DFT results

HSE06@PBE predicts that the (010) facet of gallium aluminum arsenide Ga5AlAs6 (No. 8) (t_film = 12.2 Å) has a conduction band minimum below the vacuum level of 3.8 eV.
LDA gives the (11-20) TiSiC2 surface (No. 160) (t_film = 4.8 Å) a conduction band minimum below the vacuum level of 4.1 eV.